Computed values

ZrKPO5 in No. 15 by optPBE-vdW -> cell volume per atom 14.0 Å³/atom
In4P2AsSb in P3m1 by WC (remark: without LO-TO splitting) -> highest Γ-point phonon frequency 312 1/cm
Mo5V in No. 65 by LDA -> cell volume per atom 14.7 Å³/atom
Mg2Cd3S4Te in No. 160 by HISS+SOC -> calculated bandgap energy 1.48 eV
VScN2 in No. 166, cell parameters taken from ScTiN2 by r²SCAN -> product of resistivity and electron mean free path in the ab plane 9.944 10⁻¹⁶ Ω m², ρλ along the c-axis 20.52 10⁻¹⁶ Ω m²
SrZnO2 in R-3m, at 3 GPa by PBEsol+D3(BJ)+U (remark: without LO-TO splitting) -> highest Γ-point phonon frequency 789 1/cm
Mg2GeO4 in No. 74, -1% axial strain in the [001] direction by PBEsol -> E(ε) − E(0) 0.581 meV/atom, σ (uniaxial, tension positive) -1.806 GPa
ZnCdSSe in No. 8 by TM (remark: doubtful: it includes the strain energy of another functional's geometry) -> formation enthalpy -0.59 eV per atom
Cd2HgZnSe4 in Amm2 by LDA -> formation enthalpy -0.47 eV per atom
Ga2Ru2LaC in No. 123 by r2SCAN+SOC -> density of states within about 0.2 eV of the Fermi energy 0.551 states/eV per atom
RuTeF in No. 156 by r2SCAN+rVV10 -> density of states within about 0.2 eV of the Fermi energy 0.641 states/eV per atom, avg. Fermi velocity v_F 1.942 10⁵ m/s, spin polarisation of the electronic states near the Fermi level -100 %, maximum site-projected spin moment 0.955 Bohr magnetons
AlIn2NAs2 in No. 156 by PBEsol -> formation enthalpy -0.05 eV per atom
Al3Co2W in No. 123 by PBEsol -> formation enthalpy -0.37 eV per atom
Cu2MgB2 in No. 139 by MACE-MPA-0 (machine-learned potential) -> formation enthalpy 0.08 eV per atom
Sn2CGe in No. 156 by PET-MAD-S 1.6 (machine-learned potential) -> softest optical mode frequency at q = 0 (negative if unstable) 26.85 1/cm
Ca5Se4Te in Immm by r²SCAN -> hole conductivity effective mass (directional harmonic mean) 0.448 m₀